Calculated properties

| compound | symmetry | case | functional | remark | result |
|---|---|---|---|---|---|
| O vacancy capturing one H in amorphous Ga-Zn-O (Ga:Zn = 2:1) | - | charge state +1, H bonded to Ga (1.68 Å) and Zn (1.71 Å), closest O 2.60 Å away from H | r2SCAN | a learned potential made the glass; this method's wavenumbers just missed their lab check | highest harmonic wavenumber of H 1583 cm-1; Bader charge of H -0.43 e |
| prereaction complex for the ligand exchange MoO2Br2(g) + Al(CH3)2Cl(g) → MoO2BrCl(g) + Al(CH3)2Br(g) | - | spin multiplicity 1 | r2SCAN-D4//ωB97X-D3(BJ) | not checked against measurements | enthalpy at 298 K relative to the separated reactants -78.2 kJ/mol |
| CH3C(CH)OH* → CH3C(C)OH* + H* on Ru(0001) | - | - | harmonic transition-state theory on optB88-vdW//rev-vdW-DF2 | the same calculation in rev-vdW-DF2 missed its lab check on barriers | log10 of the forward rate constant in s⁻¹ (200 °C) 12.1; log10 of the forward rate constant in s⁻¹ (300 °C) 12.4; log10 of the forward rate constant in s⁻¹ (400 °C) 12.6; log10 of the backward rate constant in s⁻¹ (300 °C, per site at unit coverages) 6.9 |
| the gas-phase dissociative electron attachment e⁻ + MnI(CO)5 → MnI(CO)4⁻ + CO | - | - | B2GP-PLYP-D3(BJ)//ωB97X-D3(BJ) | not checked against measurements; spin-contaminated | thermochemical threshold energy at 0 K -0.69 eV |
| the aqueous reaction CH3COOH + Si(OH)3(NHSiH3) → Si(OH)3(OC(O)(CH3)) + SiH3(NH2) | - | undissociated molecules at 1 mol/L in pure water, no explicit solvent | ωB97M-V/SMD//B3LYP-D4 | checked against only a few measurements | Gibbs energy of reaction at 25 °C -14.1 kJ/mol; electronic energy of reaction -12.3 kJ/mol |
| electron-impact ion-pair formation of Te⁺ and Br⁻ from gas-phase TeBr | - | - | CCSD(T)//ωB97X-D3(BJ) | not checked against measurements | thermochemical threshold energy at 0 K 7.72 eV |
| gaseous SiI2⁺ | - | doublet, cation of: diiodosilylene | ωB97X-D3(BJ) | - | Hirshfeld charge on the Si atom 0.44 e; Hirshfeld charge on each I atom 0.28 e; Hirshfeld spin population on the Si atom 0.56; Hirshfeld spin population on each I atom 0.22 |
| aqueous Si-O bond scission in Si(CH3)3-OSiH3 (low-k OSG cluster model) by 2 HF | - | 3 additional explicit water molecules, 1 M preassociated etchant, direct pathway without adduct formation | ωB97M-V/SMD//B3LYP-D4 | this method missed its lab check; the change with temperature is unreliable | Gibbs energy barrier at 80 °C (largest rise from the reactants or any minimum reached first) 99.1 kJ/mol; log10 of the Eyring rate per bond in s⁻¹ (80 °C, 1 mol/L of preassociated etchant) -1.8 |
| Ca-substituted rocksalt MgO (2 Ca_Mg per 16-f.u. cell) | - | one quasi-random cell, stress-free, space group Fmmm, pseudocubic axes a ≤ b ≤ c, single domain at 0 K and fixed strain | LDA | the same calculation in r2SCAN+rVV10 missed its lab check; r2SCAN+rVV10 misses the rise in permittivity seen in real (Be,Mg)O films | mean static permittivity 11.3; static permittivity along a 11.3; static permittivity along b 11.3; static permittivity along c 11.4 |
| lithium–niobium neutral-atom pair in isolation | - | spin-polarized (unrestricted), lowest state found | scalar-relativistic r2SCAN | - | expectation value of S² (0.1 Å apart) 6.00; expectation value of S² (0.125 Å apart) 6.00; expectation value of S² (0.15 Å apart) 6.00; expectation value of S² (0.2 Å apart) 6.00; expectation value of S² (0.25 Å apart) 6.00; expectation value of S² (0.3 Å apart) 2.00 |
| BSG dielectric containing four boron atoms per 15 silicon atoms (represented by Si30B8O72) | - | reaction B-O + NH3 → B-NH2 + H-O of one molecule with one B-O bond, in the product state for a representative 1.36 Å B–O bond, attacked B coordinated by 3 O, leaving O by 1 B and 1 Si at 125° to the bond | r2SCAN+rVV10 | the glass is a bond-switching model | Bader charge of the attacked B 2.37 e; Bader charge of the leaving O -1.45 e; Bader charge of the molecule's N -1.62 e; Bader charge of the transferred H 0.65 e |
| gas-phase dissociation SiH(OEt)2 → Si(OEt)2 + H | - | - | B2GP-PLYP-D3(BJ)//ωB97X-D3(BJ) | not checked against measurements | bond dissociation energy at 0 K 1.70 eV |
| polar orthorhombic (Pca21) ZrO2 with Y on 6.25% of the cation sites and Ta on 6.25% of the cation sites | - | (001) film at 0% biaxial strain, one quasi-random Zr28Y2Ta2O64 cell, uniform polarization reversal with the polar and spacer layers swapping roles | r2SCAN+rVV10 | not checked against measurements | switching barrier 36.0 meV per formula unit; energy of the reversed state relative to the start, with the dopants left in place -2.0 meV per formula unit; spontaneous polarization (half the charge switched along c) 53.1 μC/cm² |
| wurtzite BeO with Mg on 41.7% of the cation sites | - | stress-free, one quasi-random Be28Mg20O48 cell, single domain | r2SCAN | not checked against measurements | piezoelectric constant d33,f of a clamped film (along c) 9.37 pm/V |
| HCN(ads) on NiAl(110) with Al/Ni termination | - | - | rev-vdW-DF2 | this method missed its lab check on binding energies | harmonic free energy of adsorption at 10 Pa (200 °C) 0.00 eV; harmonic free energy of adsorption at 10 Pa (300 °C) 0.26 eV; harmonic free energy of adsorption at 10 Pa (400 °C) 0.51 eV |
| the Σ41 (338)[1-10] symmetric tilt grain boundary in bcc Ta | - | - | r2SCAN | this method missed its lab check; may depend on the cell's size | grain boundary energy 1.167 J/m²; excess volume per area 0.24 Å |
| O-site N dopant in amorphous InGaZnO (In/Ga/Zn = 2/3/1) | - | oxygen site, original nearest neighbors: Ga 1.98 Å, In 2.14 Å, In 2.20 Å, In 2.28 Å | r2SCAN | a learned potential made the glass; not checked against measurements, and a related check on crystals missed; a single hole may be bound too weakly; one site in one model | effective correlation energy U -0.79 eV |
| clean TiN(100) | - | reaction [C5HF6O2]* + Ru(EtCp)2 → EtCp* + [C5HF6O2]Ru(EtCp)* (Ru(EtCp)2 = bis(ethylcyclopentadienyl)ruthenium) at a full inhibitor layer of hexafluoroacetylacetone (enol) (bound by Hhfac → C5HO2F6* + ½ H2; 2.8 per nm²), lateral cell area: 1.78 nm² | r2SCAN+rVV10 | not checked against measurements; from a constrained structure, not a true saddle; its electronic state is in doubt | activation barrier (from the adsorbed state) 8.44 eV |
| vacancy-compensated La-doped Pca2₁ ZrO2, La on 6.25% of cation sites and vacancies on 1.56% of O sites | - | film orientation (001), biaxial strain 0%, alloy model: one Zr30La2O63 SQS, domain state: single, tensor axes: 1 = long axis, 3 = P direction from the fluorite reference | r2SCAN | not checked against measurements | piezoelectric constant d33,f of a clamped film (along its normal) -4.28 pm/V |
| CaSi2 | R-3m | randomly placed Ca vacancies, 6.1 per 100 lattice sites, or 18% of the Ca sites | PBEsol | - | density of states at the Fermi level 0.22 states/(eV atom) |
| organosilicate glass (SiCOH) with one methyl group to each Si (modelled as Si22C22O33H66) | - | one H2O molecule, at one cell's bottleneck, centred 1.62 Å from the nearest atom of the undisturbed glass, closest contact H to O 1.94 Å | PBE0-D3(BJ) on r2SCAN+rVV10 geometries | not checked against measurements; the glass is a bond-switching model | barrier to permeation (highest point of the easiest path through the glass, relative to the free gas) -0.11 eV; barrier to diffusion (highest point of the easiest path through the glass, relative to the lowest site) 0.39 eV |
| bilayer of a-HfO2 on top of a-SiO2 | - | O atom (bonded to 2 Si at 1.71 to 1.77 Å and 1 Hf at 2.13 Å; 1.5 Å from the defect's centre; 0.7 Å into the amorphous SiO2 from the interface) at an O vacancy (charge +2; 0.3 Å into the amorphous HfO2 from the interface) in a stack | PBEsol ΔSCF on HSE06 geometries | atoms' shifts narrowly missed their lab check; one small model of the interface; includes a wider rearrangement of the stack; atoms move off their sites | core-level O 1s binding-energy shift (relative to the same atom without the defect) 3.27 eV; initial-state part of the O 1s shift (relative to the same atom without the defect) 3.04 eV; final-state (screening) part of the O 1s shift (relative to the same atom without the defect) 0.23 eV |
| the gas-phase reaction HCl + Si(OCH3)(OSiH3)3 → CH3OH + SiCl(OSiH3)3 | - | second reactant: a molecular model of a methoxy group; surface modeled: silica | transition-state theory with Eckart tunneling on ωB97M-V//ωB97X-D3(BJ) | not checked against measurements | log10 of the reaction probability per collision (100 °C, high-pressure limit) -15.8; log10 of the reaction probability per collision (200 °C, high-pressure limit) -13.6; log10 of the reaction probability per collision (300 °C, high-pressure limit) -12.2; log10 of the reaction probability per collision (400 °C, high-pressure limit) -11.1 |
| reaction hfac* + O* → CF3C(O)CC(CF3)O* + OH* on Cu(111) | - | hfac: hexafluoroacetylacetonate | harmonic transition-state theory on r2SCAN+rVV10//rev-vdW-DF2 | the same calculation in rev-vdW-DF2 missed its lab check on barriers | log10 of the forward rate constant in s⁻¹ (200 °C, per site at unit coverages) 5.6; log10 of the forward rate constant in s⁻¹ (300 °C, per site at unit coverages) 6.7; log10 of the forward rate constant in s⁻¹ (400 °C, per site at unit coverages) 7.6; log10 of the backward rate constant in s⁻¹ (300 °C, per site at unit coverages) 4.5 |
| reaction TiF4(g) + SiHCl3(g) → Ti(SiCl3)F3(g) + HF(g) | - | - | transition-state theory with Eckart tunneling on PBE0-D3(BJ)//ωB97X-D3(BJ) | not checked against measurements | log10 of the rate constant in cm³ molecule⁻¹ s⁻¹ (100 °C, high-pressure limit) -42.3; log10 of the rate constant in cm³ molecule⁻¹ s⁻¹ (200 °C, high-pressure limit) -36.3; log10 of the rate constant in cm³ molecule⁻¹ s⁻¹ (300 °C, high-pressure limit) -32.4; log10 of the rate constant in cm³ molecule⁻¹ s⁻¹ (400 °C, high-pressure limit) -29.7 |
| Co_W point defect in suspended monolayer 2H-WS2 | - | - | HSE06 | such values missed their lab check | transition level above valence band (-1/-2) 2.43 eV; transition level below conduction band (-1/-2) -0.06 eV; transition level relative to the vacuum level (-1/-2) -3.69 eV |
| amorphous Al2O3 between TiN(001) electrodes with 5.2 more O per nm² | - | O atom (bonded to 1 Ti at 1.79 Å and 2 Al at 1.93 to 1.97 Å; 3.0 Å from the defect's centre; 1.9 Å into the amorphous Al2O3 from the electrode's outer plane) at O on N's site (in the electrode's outer plane) in a stack | LAK ΔSCF on r2SCAN geometries | atoms' shifts narrowly missed their lab check; one small model of the interface; the stack has a lower, rebuilt form | core-level O 1s binding-energy shift (relative to the same atom without the defect) 0.08 eV |
| a-InGaZnO4 (low density, 5.53 g/cc) | - | O atom (bonded to 1 Ga and 2 Zn; 2.49 Å from the defect) at an O vacancy holding two H (charge 0; as two H on metals; the missing O was bonded to 2 In and 2 Zn; nearest metals In at 2.0 Å, Zn at 2.2 Å, In at 2.3 Å, Zn at 2.5 Å and Zn at 3.5 Å) | LAK on r2SCAN geometries | such values missed their lab check; a learned potential made the glass | quadrupole coupling C_Q of ¹⁷O 4.97 MHz |
| a-In–Ga–Zn–O with cation ratio In:Ga:Zn = 2:1:1 | - | Ga atom (bonded to 5 O at 1.81 to 2.16 Å), undefected host, quenched structure no. 7 | HSE06 on r2SCAN geometries | such values missed their lab check; a learned potential made the glass | quadrupole coupling C_Q of ⁷¹Ga 19.5 MHz |
| a-In–Ga–Zn–O with cation ratio In:Ga:Zn = 5:1:6 | - | O atom (bonded to 2 In and 2 Zn; 3.37 Å from the defect) at interstitial H (charge -1; as a hydroxyl; nearest metals Zn at 2.3 Å, Zn at 2.4 Å, In at 2.7 Å, In at 2.7 Å and In at 3.1 Å) | HSE06 on r2SCAN geometries | such values missed their lab check; a learned potential made the glass; metals trap two of the electrons, and in HSE06 such forms are almost never as stable as charge +1; includes a lasting rearrangement of the glass | quadrupole coupling C_Q of ¹⁷O -1.68 MHz |
| Pca2₁ HfO2 with 6.25% Ce on the cation sites | - | (111) layer under equibiaxial strain of +1%, one Hf30Ce2O64 special quasi-random cell, domain-wall-free switching through Pbcm with oxygen displaced across the cation layers | LDA | not checked against measurements | switching barrier 172.3 meV per formula unit; energy of the reversed state relative to the start, with the dopants left in place -3.2 meV per formula unit; spontaneous polarization (half the charge switched along c) 70.3 μC/cm² |
| W on Si's site in free-standing monolayer WSi2N4 | - | - | HSE06 | such sites, shapes and spins missed their lab check | net spin moment (charge +1) 1 μB; net spin moment (charge 0) 2 μB; net spin moment (charge -1) 3 μB; net spin moment (charge -2) 2 μB |